Computed values

Calculations on the reaction O-H* + MoCl5 → O-MoCl4* + HCl at a full inhibitor layer of trimethoxy(propyl)silane (bound by Si(nPr)(OMe)3 + H* → SiC5H13O2* + CH4O; 2.5 per nm²) on a-HfO2 slab with 6.7 surface OH per nm² (surface cell area 1.19 nm²) with optB88-vdW//r²SCAN+rVV10 (remark: not checked against measurements; one patch of a glass that a learned potential made; other bonds change too) yield an overall reaction energy, separated reactants to separated products of 1.31 eV.

Calculations on the reaction Hf(OtBu)4 → C16H35HfO4* + H* (by C-H scission, on the surface's metal atoms; Hf(OtBu)4 = tetrakis(tert-butoxo)hafnium) on (0001)-oriented Ru with a (2×2) superstructure of hcp-bound O (one O per four surface Ru atoms) (surface cell area 1.76 nm²) with rev-vdW-DF2//r²SCAN+rVV10 (remark: not checked against measurements; other bonds change too) yield a reaction energy from the separated reactants to the adsorbed products, with the surface annealed of -1.48 eV.